Simulation summary

With optB86b-vdW on r2SCAN geometries, we obtain for $\mathrm{Li_{Ti}}$ in TiN in Fm$\bar{3}$m (rich limits set by the pure elements or spontaneous vacancies, ignoring other compounds) (remark: not checked against measurements) a solution energy of Li under Ti-rich conditions, relative to bulk Li of 0.50 eV and a solution energy of Li under N-rich conditions, relative to bulk Li of -2.01 eV.

Calculations on an isolated 0.72 nm thick (0001) slab of TaN in P$\bar{6}$m2 (5 atomic layers, both faces Ta-terminated, with 6.7 Cl atoms/nm² adsorbed in an ordered layer on the top face, 300 K, current along [1-100]) with PBEsol + non-self-consistent spin-orbit coupling on rescaled r2SCAN geometries (remark: not checked against measurements; a slightly lower magnetic state may exist; the adsorbed atoms are so close that they probably repel and overlap; for the clean film: functionals differ widely on its moments) yield a ballistic conductance normalised by that of the bare film for the same transport direction of 0.530.

With r2SCAN meta-GGA, we obtain for an In atom (bonded to 6 O; 3.32 Å from the defect) at an O vacancy (charge 0; the missing O was bonded to 2 In and 1 Zn; nearest metals Zn at 1.7 Å, In at 1.9 Å, In at 2.1 Å, In at 3.3 Å and Zn at 3.5 Å) in amorphous In-Ga-Zn-O (In:Ga:Zn = 2:1:3) (remark: not checked against measurements; a learned potential made the glass; it may ionize in a larger cell; with the core hole its sign may differ) an In 1s BE shift (initial state only) vs. mean In BE of the defect-free film of 0.05 eV and a ΔE$_B$(In 1s, initial state) with respect to the same site in the defect-free cell of 0.03 eV.

With r2SCAN meta-GGA, we obtain for $\mathrm{P_{i}}$ in TiSi$_2$ in Fddd (most stable site, P takes a site of Si and pushes that atom out, P next to 4 Si and 4 Ti, host Si displaced off the lattice sites) an energy quantum of the softest of the three localised phosphorus vibrations with the host held fixed of 28 meV, an energy quantum of the second-highest of the three localised phosphorus vibrations with the host held fixed of 35 meV and a highest vibrational mode energy ħω of P (host atoms fixed) of 48 meV.

Calculations on an O vacancy near the interface of SiO2 on Si(110) (3.5 Å into the amorphous SiO2 from interface 1, at a site bonded to 2 Si, Fermi level at the VBM of Si, against O2 molecules) with HSE06 hybrid DFT (remark: one site in one model; not checked against measurements) yield a defect formation energy in charge state +1 of 7.42 eV and a defect formation energy in charge state 0 of 5.65 eV.

With r2SCAN+rVV10, we obtain for the reaction Ru(tmm)(CO)3 → Ru(tmm)(CO)2* + CO (Ru(tmm)(CO)3 = tricarbonyl(trimethylenemethane)ruthenium) at a full inhibitor layer of acetylacetone (enol) (bound by Hacac + OH* → C5H7O2* + H2O; 3.1 per nm²) on non-crystalline Ta$_2$O$_5$ with 4.7 surface OH groups per square nanometer (1.27 nm² cell) (remark: not checked against measurements; an unconfirmed saddle; one patch of a glass that a learned potential made; the slab has a lower form) a transition-state energy relative to the separated reactants of 1.31 eV, an activation barrier relative to the adsorbed state of 2.03 eV and an inhibitor-induced shift in transition-state energy (inhibited minus uninhibited surface, each at its best site) of 0.62 eV.

Calculations on $\mathrm{Co_{i}}$ in wurtzite GaN in P6$_3$mc (charge +2, spin 3/2, about C3v symmetry, nucleus: Co with 3 N at 2.04 Å and 6 Ga at 2.32 to 2.58 Å, part of the defect and with the most spin) with HSE06 hybrid DFT yield a Voronoi spin population of the atom of 2.527 electrons, a s contribution to the site's PAW-sphere spin magnetisation of 0.007 electrons, a p-orbital spin population in the atom's PAW sphere of 0.024 electrons and an atomic d spin population ρ$_d$ (PAW sphere) of 2.471 electrons.

Calculations on CH$_3$OH on the Al-terminated (100) surface of RuAl with rev-vdW-DF2 yield a change in zero-point vibrational energy (ZPVE) upon adsorption of 0.05 eV, a Bader net charge Q$_{ads}$ of -0.15 e, a change in work function due to adsorption of one adsorbate per 1.07 nm² of -0.63 eV and a maximum harmonic vibrational wavenumber of the adsorbate of 3396 cm⁻¹.